Compound	Symmetry	Method	Magnetization M [Bohr magnetons per atom]
LaMnTeO6	C2/c, monoclinic	r²SCAN+U	0.4
barium strontium iron oxide (BaSr2Fe2O6)	I4/mmm, tetragonal	r²SCAN+U	0.0